Relaxed structures from a DFT study of an O vacancy near the interface of SiO2 on Si(001) (model 3)

They can include metastable forms and reference structures, such as a clean host or a free molecule. Learned potentials proposed many of the starting structures, and made any amorphous part.

A reaction's end (H9NO68Si133), relaxed in r2SCAN:
211
Lattice="10.8886 0 0 0 10.8886 0 0.5359 0.1607 30.0152" pbc="T T T"
O 2.814 8.199 0.145
O 8.322 2.708 0.241
Si 4.414 4.105 0.633
Si 1.662 7.104 0.604
Si 3.934 9.32 0.627
Si 1.301 1.297 0.716
Si 9.154 9.106 0.749
Si 7.256 1.563 0.775
Si 9.436 3.781 0.827
Si 7.46 7.388 0.769
Si 2.828 5.413 1.844
Si 5.583 8.218 1.944
Si 2.839 0.044 1.974
Si 8.33 5.527 1.969
Si 0.101 8.213 1.974
Si 5.686 2.775 2.063
Si 8.31 10.851 2.101
Si 0.048 2.625 2.173
Si 4.233 1.396 3.338
Si 1.494 4.095 3.323
Si 4.226 6.771 3.265
Si 6.989 4.175 3.404
Si 9.719 6.8 3.382
Si 1.461 9.58 3.351
Si 6.846 9.575 3.414
Si 9.635 1.279 3.524
Si 2.857 8.167 4.64
Si 2.862 2.751 4.703
Si 0.168 5.444 4.741
Si 5.562 5.481 4.73
Si 8.284 8.179 4.699
Si 5.539 0.052 4.773
Si 8.298 2.751 4.766
Si 0.151 10.861 4.824
Si 1.507 1.391 6.104
Si 6.92 1.408 6.119
Si 4.214 4.11 6.091
Si 9.685 4.091 6.107
Si 1.522 6.833 6.07
Si 6.932 6.837 6.092
Si 4.177 9.532 6.071
Si 9.634 9.511 6.121
Si 8.302 5.457 7.44
Si 0.135 8.161 7.449
Si 5.56 8.201 7.447
Si 0.142 2.736 7.477
Si 5.571 2.762 7.472
Si 2.862 5.481 7.455
Si 2.844 10.901 7.453
Si 8.289 10.917 7.463
Si 4.202 1.391 8.802
Si 9.652 1.383 8.843
Si 1.504 4.11 8.816
Si 6.951 4.112 8.831
Si 4.216 6.84 8.836
Si 9.669 6.802 8.808
Si 1.476 9.542 8.815
Si 6.908 9.57 8.816
Si 8.28 8.17 10.123
Si 5.546 0.058 10.176
Si 2.875 2.764 10.175
Si 8.298 2.753 10.221
Si 11.024 5.445 10.18
Si 5.586 5.468 10.184
Si 2.842 8.207 10.198
Si 11.021 10.903 10.187
Si 1.52 1.399 11.518
Si 1.504 6.789 11.541
Si 6.946 6.832 11.532
Si 9.617 9.52 11.485
Si 6.868 1.426 11.567
Si 4.238 4.114 11.568
Si 9.688 4.109 11.589
Si 4.192 9.608 11.555
Si 10.952 8.12 12.823
Si 5.566 8.213 12.845
Si 8.218 10.869 12.81
Si 11.103 2.745 12.912
Si 2.909 5.478 12.937
Si 8.286 5.47 12.926
Si 2.859 0.107 12.951
Si 5.55 2.796 13.024
Si 9.603 1.342 14.067
Si 1.415 9.518 14.079
Si 6.888 9.541 14.243
Si 1.624 4.07 14.323
Si 9.632 6.819 14.297
Si 4.278 6.899 14.275
Si 6.944 4.184 14.386
Si 4.194 1.452 14.454
Si 10.88 10.788 15.388
Si 8.36 2.68 15.525
Si 2.782 8.281 15.467
Si 11.04 5.412 15.551
Si 8.261 8.224 15.626
Si 5.59 10.901 15.673
Si 5.697 5.698 15.766
Si 3.127 3.019 15.958
O 1.057 0.92 16.12
Si 1.727 6.648 16.743
Si 10.064 3.679 16.78
Si 7.262 1.147 16.921
Si 3.993 9.659 16.893
Si 9.409 9.77 16.901
O 3.028 5.73 16.982
Si 6.917 7.143 17.215
Si 0.754 2.03 17.256
Si 4.314 4.578 17.261
O 2.263 2.636 17.378
O 8.353 10.916 17.456
H 3.129 10.61 17.65
H 9.649 4.038 18.149
O 6.701 2.009 18.196
O 1.095 7.145 18.183
O 10.024 8.976 18.209
Si 5.375 8.509 18.343
O 11.106 1.232 18.561
Si 6.135 3.494 18.611
O 7.444 4.485 18.883
O 9.549 6.411 18.905
Si 10.625 7.635 18.908
H 2.611 4.24 19.009
N 3.464 4.788 19.073
Si 7.957 6.029 19.084
H 3.2 5.76 19.195
O 6.033 9.734 19.247
O 4.723 7.475 19.482
H 3.979 4.462 19.882
Si 10.836 1.175 20.144
O 5.493 3.247 20.117
O 11.055 8.051 20.416
O 9.251 1.076 20.504
O 4.705 0.759 20.643
O 7.721 6.356 20.683
Si 5.644 10.338 20.699
O 0.65 10.711 20.715
O 0.568 2.525 20.764
Si 4.681 2.294 21.139
Si 4.525 7.629 21.095
O 3.143 2.772 21.166
O 3.012 7.14 21.416
Si 10.918 9.355 21.359
O 6.998 10.773 21.444
O 1.56 4.858 21.458
O 4.82 9.174 21.491
Si 8.567 0.13 21.64
O 9.331 9.592 21.616
Si 1.677 3.233 21.687
O 5.507 6.666 21.934
Si 7.017 6.116 22.124
Si 2.32 5.996 22.332
O 5.346 2.47 22.602
O 7.004 4.548 22.556
O 0.79 9.104 22.755
O 8.793 0.828 23.071
O 3.489 5.185 23.098
O 1.371 2.785 23.199
O 7.69 6.948 23.343
O 1.371 6.654 23.449
Si 6.26 3.457 23.506
H 1.853 3.19 23.929
Si 0.663 8.022 23.945
O 10.018 7.685 24.222
O 7.277 2.537 24.355
Si 8.124 1.165 24.493
O 5.353 4.25 24.591
Si 3.96 5.054 24.632
Si 8.571 7.19 24.682
O 7.179 10.801 24.946
O 2.772 4.182 25.32
O 4.128 6.513 25.296
O 1.333 8.597 25.278
O 9.344 1.415 25.522
O 8.702 5.789 25.503
O 7.966 8.353 25.645
O 5.446 8.807 25.722
H 2.849 10.544 25.843
Si 6.89 9.536 25.928
O 0.778 2.687 26.172
Si 4.563 7.618 26.404
Si 2.148 9.395 26.425
Si 10.174 2.22 26.644
Si 2.06 3.555 26.633
O 9.362 3.592 26.973
Si 8.981 5.173 26.978
O 3.24 8.327 27.017
O 3.144 2.596 27.343
O 5.316 4.137 27.406
O 6.942 10.145 27.436
O 5.419 6.813 27.529
O 1.665 4.775 27.604
O 10.211 6.014 27.65
O 1.117 9.937 27.553
O 5.408 1.429 27.724
O 7.627 5.351 27.836
O 10.374 1.175 27.872
Si 4.601 2.8 28.011
Si 6.042 5.427 28.1
Si 6.168 0.211 28.494
Si 0.589 5.525 28.55
Si 11.05 10.756 28.573
O 9.939 9.74 29.186
O 1.371 6.73 29.289
O 5.094 10.187 29.295
H 7.709 7.311 29.35
O 7.223 0.909 29.491
O 4.452 3.093 29.597
O 10.898 4.449 29.597
H 2.362 2.411 29.75
O 5.777 5.344 29.703
O 0.994 0.341 29.87

A reaction's end (H9NO68Si133), relaxed in r2SCAN:
211
Lattice="10.8886 0 0 0 10.8886 0 0.5359 0.1607 30.0152" pbc="T T T"
O 2.815 8.19 0.147
O 8.324 2.706 0.238
Si 4.399 4.107 0.634
Si 1.661 7.098 0.601
Si 3.932 9.315 0.623
Si 1.291 1.284 0.713
Si 9.143 9.102 0.731
Si 7.25 1.569 0.772
Si 9.443 3.772 0.822
Si 7.454 7.379 0.755
Si 2.818 5.409 1.848
Si 5.579 8.206 1.935
Si 2.832 0.033 1.968
Si 8.327 5.519 1.954
Si 0.09 8.206 1.96
Si 5.676 2.773 2.057
Si 8.299 10.843 2.089
Si 0.043 2.612 2.173
Si 4.228 1.384 3.327
Si 1.487 4.082 3.319
Si 4.222 6.761 3.259
Si 1.454 9.566 3.341
Si 6.987 4.166 3.393
Si 9.713 6.789 3.369
Si 6.84 9.562 3.403
Si 9.627 1.263 3.516
Si 2.849 8.15 4.63
Si 2.854 2.734 4.691
Si 0.158 5.43 4.731
Si 5.558 5.466 4.719
Si 8.277 8.162 4.686
Si 5.53 0.036 4.761
Si 8.288 2.735 4.755
Si 0.141 10.842 4.813
Si 1.499 1.371 6.09
Si 6.91 1.389 6.106
Si 4.207 4.091 6.073
Si 9.676 4.072 6.096
Si 1.514 6.812 6.059
Si 6.927 6.819 6.081
Si 4.169 9.514 6.059
Si 9.627 9.49 6.108
Si 8.291 5.435 7.429
Si 2.854 5.454 7.44
Si 11.013 8.138 7.435
Si 5.551 8.179 7.433
Si 2.832 10.878 7.44
Si 8.279 10.893 7.446
Si 5.555 2.74 7.454
Si 11.021 2.711 7.462
Si 4.191 1.366 8.786
Si 9.642 1.353 8.825
Si 1.497 4.08 8.8
Si 6.935 4.085 8.811
Si 4.208 6.813 8.817
Si 9.661 6.777 8.794
Si 1.464 9.517 8.801
Si 6.902 9.544 8.802
Si 8.274 8.146 10.112
Si 2.856 2.725 10.163
Si 8.277 2.719 10.192
Si 5.577 5.443 10.168
Si 11.017 5.415 10.16
Si 2.83 8.175 10.175
Si 5.537 10.92 10.155
Si 11.003 10.869 10.175
Si 1.496 1.359 11.51
Si 4.228 4.077 11.539
Si 9.663 4.076 11.546
Si 1.492 6.762 11.522
Si 6.942 6.804 11.517
Si 9.605 9.488 11.487
Si 4.182 9.575 11.525
Si 6.866 1.381 11.55
Si 10.94 8.08 12.822
Si 5.57 8.201 12.818
Si 8.202 10.827 12.819
Si 11.033 2.693 12.875
Si 2.901 5.442 12.904
Si 8.288 5.437 12.901
Si 2.836 10.932 12.928
Si 5.549 2.762 12.986
Si 9.563 1.306 14.096
Si 1.41 9.455 14.094
Si 1.539 4.051 14.236
Si 4.286 6.871 14.226
Si 6.957 4.137 14.346
Si 9.622 6.778 14.302
Si 6.877 9.497 14.263
Si 4.195 1.389 14.383
Si 10.874 10.747 15.387
Si 2.793 8.198 15.465
Si 8.322 2.649 15.575
Si 11.034 5.38 15.571
Si 5.78 5.717 15.701
Si 8.256 8.166 15.656
Si 5.562 10.865 15.678
Si 3.02 2.939 15.761
O 1.054 0.898 16.083
Si 10.07 3.635 16.796
Si 4.112 4.674 16.818
Si 1.69 6.637 16.801
Si 3.991 9.584 16.891
Si 9.406 9.736 16.918
Si 7.221 1.096 16.966
Si 0.798 2 17.245
O 2.323 2.597 17.273
H 6.686 3.865 17.25
O 2.9 5.666 17.313
Si 6.955 7.072 17.302
O 8.335 10.867 17.428
H 3.099 10.512 17.645
H 9.665 4.03 18.158
O 1.067 7.292 18.151
O 6.677 1.825 18.317
O 9.966 9.018 18.284
Si 5.386 8.478 18.371
O 11.2 1.173 18.547
N 4.678 4.185 18.459
Si 6.449 3.436 18.706
H 3.971 3.6 18.915
H 4.653 5.046 19.017
O 9.622 6.45 19.01
Si 10.642 7.713 18.977
O 7.663 4.472 19.228
Si 8.056 6.034 19.243
O 5.991 9.763 19.217
O 4.766 7.451 19.523
Si 10.967 1.211 20.143
O 5.941 3.088 20.274
O 9.385 1.161 20.521
O 11.125 8.133 20.461
O 0.761 2.575 20.646
Si 5.69 10.372 20.695
O 4.721 0.769 20.755
O 7.781 6.508 20.795
O 0.767 10.766 20.771
O 3.366 2.978 20.89
Si 4.569 7.648 21.134
Si 4.845 2.341 21.152
O 7.092 10.822 21.334
O 1.656 4.925 21.381
Si 11.002 9.43 21.42
Si 1.898 3.308 21.519
O 3.042 7.252 21.487
O 4.942 9.178 21.516
Si 8.637 0.22 21.622
O 9.42 9.693 21.662
O 5.51 6.644 21.97
Si 7.035 6.162 22.198
Si 2.347 6.05 22.319
O 7.056 4.591 22.624
O 5.283 2.555 22.701
O 0.844 9.148 22.825
O 1.714 2.742 23.016
O 8.758 0.937 23.057
O 3.496 5.239 23.117
O 1.335 6.649 23.417
O 7.646 7.014 23.434
Si 6.261 3.521 23.561
H 2.139 3.171 23.765
Si 0.673 8.018 23.966
O 10.016 7.717 24.223
O 7.248 2.576 24.423
Si 8.104 1.205 24.499
O 5.383 4.362 24.636
Si 3.959 5.109 24.649
Si 8.583 7.233 24.732
O 7.186 10.813 24.929
O 2.793 4.186 25.309
O 4.072 6.564 25.33
O 1.344 8.52 25.331
O 9.331 1.424 25.529
O 8.721 5.823 25.535
O 8.008 8.396 25.712
O 5.473 8.813 25.718
H 2.794 10.548 25.79
Si 6.904 9.564 25.933
O 0.769 2.69 26.131
Si 4.569 7.654 26.422
Si 2.144 9.399 26.429
Si 10.174 2.232 26.637
Si 2.045 3.563 26.599
O 9.375 3.606 26.982
Si 8.973 5.181 27
O 3.278 8.4 27.057
O 3.109 2.608 27.348
O 5.279 4.151 27.416
O 6.933 10.186 27.434
O 5.422 6.829 27.536
O 1.627 4.787 27.559
O 1.114 9.949 27.554
O 5.372 1.443 27.733
O 10.179 6.028 27.708
O 7.606 5.331 27.843
O 10.384 1.193 27.872
Si 4.564 2.813 28.014
Si 6.023 5.433 28.104
Si 6.147 0.232 28.494
Si 0.585 5.52 28.55
Si 11.04 10.763 28.569
O 9.922 9.746 29.171
O 1.387 6.717 29.283
H 7.698 7.303 29.338
O 5.091 10.191 29.299
O 7.205 0.932 29.487
O 4.42 3.101 29.603
O 10.929 4.432 29.607
H 2.346 2.392 29.74
O 5.76 5.35 29.708
O 0.971 0.328 29.884

A reaction's end (H9NO68Si133), relaxed in r2SCAN:
211
Lattice="10.8886 0 0 0 10.8886 0 0.5359 0.1607 30.0152" pbc="T T T"
O 2.824 8.191 0.145
O 8.334 2.704 0.237
Si 4.407 4.112 0.637
Si 1.669 7.102 0.605
Si 3.943 9.314 0.623
Si 1.304 1.281 0.713
Si 9.154 9.101 0.745
Si 7.259 1.566 0.767
Si 9.45 3.772 0.824
Si 7.468 7.377 0.766
Si 2.827 5.411 1.851
Si 5.591 8.208 1.938
Si 2.845 0.032 1.971
Si 8.342 5.518 1.964
Si 0.105 8.209 1.97
Si 5.69 2.775 2.054
Si 8.309 10.846 2.093
Si 0.057 2.613 2.17
Si 4.243 1.386 3.329
Si 1.501 4.082 3.323
Si 4.236 6.762 3.262
Si 7.001 4.164 3.398
Si 9.73 6.789 3.378
Si 1.472 9.566 3.351
Si 6.854 9.564 3.407
Si 9.643 1.265 3.516
Si 2.869 8.151 4.639
Si 2.872 2.737 4.695
Si 0.178 5.43 4.738
Si 5.574 5.469 4.723
Si 8.293 8.167 4.691
Si 5.548 0.04 4.765
Si 8.309 2.737 4.759
Si 0.158 10.847 4.818
Si 1.518 1.375 6.095
Si 6.933 1.39 6.111
Si 4.227 4.092 6.079
Si 9.696 4.073 6.102
Si 1.537 6.81 6.069
Si 6.944 6.823 6.085
Si 4.191 9.517 6.066
Si 9.645 9.494 6.113
Si 8.313 5.441 7.43
Si 0.146 8.141 7.437
Si 5.575 8.185 7.443
Si 2.854 10.882 7.443
Si 0.155 2.716 7.471
Si 5.582 2.744 7.458
Si 2.881 5.453 7.453
Si 8.301 10.898 7.457
Si 4.218 1.367 8.785
Si 9.667 1.36 8.836
Si 1.524 4.078 8.816
Si 6.961 4.093 8.815
Si 4.236 6.817 8.83
Si 9.685 6.78 8.796
Si 1.488 9.519 8.802
Si 6.927 9.549 8.816
Si 8.306 8.148 10.121
Si 2.894 2.72 10.173
Si 8.308 2.736 10.2
Si 11.044 5.425 10.165
Si 5.613 5.452 10.18
Si 2.85 8.179 10.181
Si 5.555 10.925 10.165
Si 11.033 10.871 10.178
Si 1.542 1.339 11.517
Si 6.884 1.406 11.544
Si 4.256 4.091 11.543
Si 1.51 6.773 11.537
Si 6.984 6.81 11.537
Si 9.644 9.487 11.495
Si 4.198 9.573 11.534
Si 9.702 4.089 11.559
Si 5.585 8.197 12.822
Si 8.225 10.841 12.786
Si 11.101 2.703 12.858
Si 2.919 5.449 12.909
Si 8.352 5.465 12.934
Si 10.975 8.092 12.86
Si 5.574 2.784 12.993
Si 2.854 10.902 12.966
Si 9.632 1.298 14.026
Si 4.3 6.867 14.237
Si 1.446 9.413 14.19
Si 6.898 9.521 14.225
Si 1.594 4.04 14.255
Si 6.998 4.169 14.342
Si 4.21 1.399 14.371
Si 9.686 6.8 14.374
Si 10.872 10.759 15.401
Si 8.418 2.663 15.467
Si 11.136 5.376 15.623
Si 2.848 8.14 15.582
Si 8.253 8.232 15.649
Si 5.611 10.905 15.635
Si 5.774 5.732 15.692
Si 3.08 2.942 15.79
O 1.03 0.924 16.102
Si 10.07 3.659 16.791
Si 7.234 1.232 16.872
Si 4.006 9.7 16.878
Si 9.359 9.816 16.926
Si 4.363 4.46 16.955
Si 1.873 6.473 16.95
Si 0.791 2.038 17.253
O 2.316 2.617 17.27
Si 6.857 7.221 17.257
O 3.111 5.512 17.484
H 3.07 10.663 17.523
O 8.304 10.979 17.47
O 6.56 2.251 17.925
H 9.555 4.017 18.129
O 1.075 7.12 18.231
O 10 8.983 18.2
Si 5.363 8.678 18.422
O 11.183 1.239 18.572
Si 5.9 3.613 18.683
O 7.262 4.574 18.871
O 9.497 6.419 18.887
Si 10.587 7.636 18.911
Si 7.894 6.065 19.088
H 4.439 5.926 19.333
O 5.998 9.897 19.342
O 4.684 7.712 19.59
N 4.621 5.008 19.724
H 3.727 4.529 19.77
Si 10.852 1.235 20.145
O 5.626 2.814 20.096
O 10.984 8.087 20.42
O 9.26 1.171 20.486
O 0.555 2.606 20.744
H 4.936 5.128 20.68
O 7.718 6.384 20.7
O 0.617 10.756 20.742
Si 5.626 10.417 20.837
O 4.478 0.653 20.919
O 3.139 2.888 21.029
Si 4.609 2.241 21.177
Si 4.558 7.727 21.218
O 1.59 4.969 21.395
Si 10.846 9.402 21.351
O 6.972 0.126 21.474
O 3.037 7.286 21.542
Si 8.561 0.249 21.629
Si 1.692 3.34 21.609
O 9.255 9.672 21.568
O 5.013 9.189 21.71
O 5.518 6.667 21.973
Si 7.037 6.128 22.148
Si 2.313 6.074 22.34
O 6.982 4.548 22.538
O 5.201 2.561 22.653
O 0.696 9.137 22.756
O 8.842 0.89 23.081
O 1.435 2.883 23.13
O 3.463 5.232 23.108
O 1.32 6.684 23.445
O 7.728 6.941 23.362
Si 6.213 3.486 23.509
H 1.929 3.279 23.856
Si 0.643 8.063 23.954
O 7.219 2.53 24.33
O 10.017 7.728 24.32
Si 8.112 1.187 24.484
O 5.365 4.334 24.603
Si 3.946 5.094 24.639
Si 8.571 7.197 24.724
O 7.19 10.794 24.911
O 1.383 8.658 25.24
O 2.777 4.185 25.313
O 4.082 6.55 25.311
O 9.298 1.451 25.547
O 8.701 5.791 25.53
O 7.924 8.344 25.673
O 5.419 8.836 25.72
Si 6.871 9.554 25.917
H 2.866 10.598 25.89
O 0.759 2.696 26.161
Si 4.544 7.648 26.414
Si 2.155 9.435 26.429
Si 2.042 3.566 26.617
Si 10.159 2.236 26.657
O 9.362 3.608 27.013
Si 8.968 5.183 27.01
O 3.231 8.363 27.041
O 3.116 2.614 27.351
O 5.286 4.155 27.411
O 6.928 10.181 27.416
O 5.407 6.834 27.527
O 1.094 9.947 27.541
O 1.637 4.799 27.569
O 5.382 1.446 27.73
O 10.184 6.033 27.696
O 7.603 5.354 27.85
O 10.367 1.186 27.879
Si 4.575 2.816 28.015
Si 6.018 5.444 28.103
Si 6.156 0.229 28.488
Si 0.585 5.53 28.553
Si 11.037 10.76 28.573
O 9.928 9.741 29.182
O 1.381 6.726 29.291
H 7.717 7.303 29.347
O 5.098 10.189 29.293
O 7.218 0.924 29.48
O 4.434 3.105 29.602
O 10.924 4.437 29.601
H 2.365 2.388 29.742
O 5.753 5.362 29.706
O 0.986 0.329 29.873

A reaction's end (H9NO68Si133), relaxed in r2SCAN:
211
Lattice="10.8886 0 0 0 10.8886 0 0.5359 0.1607 30.0152" pbc="T T T"
O 2.825 8.192 0.144
O 8.334 2.705 0.238
Si 4.407 4.113 0.636
Si 1.669 7.103 0.605
Si 3.944 9.315 0.622
Si 1.304 1.282 0.713
Si 9.155 9.102 0.745
Si 7.26 1.566 0.768
Si 9.45 3.774 0.825
Si 7.468 7.379 0.767
Si 2.827 5.412 1.851
Si 5.591 8.209 1.939
Si 2.846 0.033 1.971
Si 8.342 5.519 1.964
Si 0.106 8.21 1.97
Si 5.69 2.776 2.054
Si 8.31 10.847 2.093
Si 0.058 2.614 2.17
Si 4.243 1.387 3.328
Si 1.501 4.083 3.322
Si 4.236 6.763 3.262
Si 7.001 4.165 3.398
Si 9.73 6.79 3.378
Si 1.472 9.568 3.35
Si 6.854 9.565 3.407
Si 9.644 1.266 3.516
Si 2.869 8.152 4.639
Si 2.872 2.737 4.695
Si 0.178 5.431 4.738
Si 5.574 5.469 4.723
Si 8.294 8.167 4.691
Si 5.548 0.041 4.765
Si 8.309 2.737 4.759
Si 0.158 10.848 4.817
Si 1.518 1.375 6.095
Si 6.933 1.391 6.11
Si 4.227 4.093 6.079
Si 9.696 4.074 6.102
Si 1.538 6.811 6.069
Si 6.944 6.824 6.085
Si 4.191 9.517 6.065
Si 9.645 9.495 6.113
Si 8.313 5.441 7.43
Si 0.146 8.141 7.437
Si 5.575 8.186 7.443
Si 2.854 10.882 7.443
Si 0.155 2.716 7.471
Si 5.582 2.744 7.457
Si 2.88 5.454 7.453
Si 8.301 10.899 7.457
Si 4.218 1.368 8.785
Si 9.667 1.36 8.835
Si 1.524 4.078 8.816
Si 6.961 4.093 8.815
Si 4.236 6.817 8.829
Si 9.684 6.78 8.796
Si 1.488 9.519 8.801
Si 6.927 9.549 8.816
Si 8.305 8.148 10.121
Si 2.893 2.719 10.173
Si 8.308 2.736 10.199
Si 11.044 5.425 10.165
Si 5.613 5.451 10.18
Si 2.85 8.178 10.181
Si 5.555 10.925 10.165
Si 11.033 10.871 10.178
Si 1.541 1.338 11.517
Si 6.884 1.405 11.544
Si 4.255 4.091 11.543
Si 1.51 6.773 11.537
Si 6.984 6.809 11.537
Si 9.643 9.487 11.495
Si 4.199 9.573 11.534
Si 9.702 4.089 11.559
Si 5.585 8.196 12.821
Si 8.225 10.84 12.786
Si 11.1 2.703 12.857
Si 2.918 5.448 12.909
Si 8.352 5.465 12.933
Si 10.974 8.091 12.859
Si 5.574 2.783 12.993
Si 2.854 10.901 12.965
Si 9.631 1.298 14.026
Si 4.3 6.867 14.237
Si 1.446 9.412 14.189
Si 6.898 9.52 14.225
Si 1.594 4.04 14.254
Si 6.998 4.168 14.342
Si 4.21 1.398 14.371
Si 9.685 6.799 14.373
Si 10.872 10.758 15.401
Si 8.418 2.662 15.468
Si 11.136 5.375 15.623
Si 2.848 8.139 15.582
Si 8.253 8.23 15.649
Si 5.611 10.904 15.634
Si 5.774 5.731 15.692
Si 3.08 2.942 15.788
O 1.031 0.923 16.102
Si 10.071 3.658 16.791
Si 7.234 1.23 16.872
Si 1.873 6.472 16.95
Si 4.006 9.7 16.878
Si 9.36 9.815 16.926
Si 4.363 4.458 16.954
Si 0.792 2.036 17.253
O 2.316 2.617 17.269
Si 6.857 7.22 17.257
O 3.111 5.51 17.482
H 3.07 10.663 17.523
O 8.305 10.978 17.47
O 6.561 2.246 17.928
H 9.557 4.016 18.129
O 1.076 7.118 18.231
O 10.001 8.982 18.199
Si 5.363 8.678 18.421
O 11.184 1.238 18.572
Si 5.902 3.611 18.681
O 7.262 4.574 18.869
O 9.497 6.418 18.886
Si 10.588 7.634 18.911
Si 7.894 6.064 19.088
H 4.423 5.927 19.331
O 6.001 9.896 19.34
O 4.682 7.715 19.589
N 4.611 5.011 19.722
H 3.722 4.525 19.773
Si 10.855 1.233 20.146
O 5.63 2.821 20.099
O 10.985 8.085 20.42
O 9.263 1.17 20.487
O 0.561 2.603 20.744
H 4.933 5.13 20.676
O 7.719 6.381 20.7
O 0.62 10.754 20.742
Si 5.629 10.417 20.835
O 4.483 0.655 20.912
O 3.142 2.888 21.033
Si 4.614 2.241 21.178
Si 4.557 7.729 21.218
O 1.591 4.968 21.397
Si 10.849 9.4 21.352
O 6.975 0.124 21.472
O 3.036 7.287 21.543
Si 8.564 0.249 21.63
Si 1.694 3.338 21.612
O 9.258 9.672 21.57
O 5.012 9.192 21.708
O 5.518 6.669 21.971
Si 7.036 6.128 22.148
Si 2.315 6.073 22.34
O 6.98 4.548 22.539
O 5.207 2.555 22.655
O 0.699 9.135 22.756
O 8.843 0.892 23.08
O 1.436 2.882 23.133
O 3.466 5.231 23.107
O 1.324 6.683 23.449
O 7.726 6.942 23.362
Si 6.214 3.485 23.511
H 1.928 3.283 23.859
Si 0.644 8.061 23.954
O 7.224 2.533 24.333
O 10.017 7.724 24.314
Si 8.114 1.188 24.485
O 5.364 4.33 24.605
Si 3.947 5.094 24.638
Si 8.571 7.197 24.722
O 7.191 10.796 24.911
O 1.379 8.656 25.244
O 2.775 4.19 25.313
O 4.087 6.551 25.309
O 9.302 1.45 25.547
O 8.699 5.791 25.53
O 7.928 8.346 25.672
O 5.422 8.838 25.72
Si 6.874 9.555 25.917
H 2.866 10.596 25.886
O 0.76 2.697 26.162
Si 4.546 7.649 26.413
Si 2.155 9.434 26.429
Si 2.044 3.567 26.617
Si 10.161 2.236 26.658
O 9.362 3.608 27.011
Si 8.969 5.184 27.009
O 3.233 8.362 27.039
O 3.122 2.613 27.346
O 5.291 4.155 27.41
O 6.931 10.181 27.416
O 5.41 6.834 27.526
O 1.097 9.947 27.543
O 1.642 4.796 27.576
O 5.385 1.446 27.731
O 10.189 6.032 27.69
O 10.37 1.187 27.88
O 7.607 5.356 27.852
Si 4.578 2.817 28.013
Si 6.021 5.445 28.103
Si 6.158 0.229 28.488
Si 0.586 5.531 28.553
Si 11.039 10.761 28.573
O 9.929 9.741 29.182
O 1.381 6.728 29.291
H 7.717 7.305 29.348
O 5.1 10.189 29.293
O 7.22 0.923 29.481
O 4.434 3.107 29.601
O 10.922 4.441 29.601
H 2.364 2.388 29.739
O 5.754 5.363 29.705
O 0.986 0.328 29.876
